bromosilane [P2₁/c] by r2SCAN+D4 → E_form -0.2 eV atom⁻¹